| Crystal | System | Functional | HOMO level of the slab before the etch step (E_vac = 0) [eV] | Lowest unoccupied orbital energy of the initial slab on the absolute vacuum scale [eV] | μ⊥(TS) − μ⊥(initial surface) per cell, positive toward the vacuum [e Å] |
|---|---|---|---|---|---|
| α-quartz SiO2(10-10) with 7.6 vicinal silanols per nm² | etch step (*O)3SiF + HCl(g) → (*O)2SiClF + *OH (HCl breaking the Si-O back bond), 1.31 nm² cell | r²SCAN+rVV10 | -8.35 | -2.05 | -0.33 |